DFT results

crystal	case	functional	remark	core-level C 1s binding energy (from the vacuum level of the adsorbate-free surface, calibrated to one measured line) [eV]
clean AlN(10-10)	C atom (bonded to H and 2 C) of intact adsorbed acetylacetone (enol), adsorbate coverage of 1.08 per nm²	PBEsol ΔSCF on r²SCAN+rVV10 geometries	its lab check passed, but had no case like this; at best metastable, as a reacted form is lower	288.99
α-cristobalite SiO2(101) with 4.9 single silanols per nm²	C atom (in C7H9Ru; bonded to 3 C and Ru) of the adsorbed product of the step O-H* + Ru(EtCp)(dmpd) → O-Ru(EtCp)* + Hdmpd (dmpd = 2,4-dimethylpentadienyl), coverage 0.61 per nm²	HSE06 ΔSCF on r²SCAN+rVV10 geometries	its lab check passed, but had no case like this; the product may have lower forms	290.75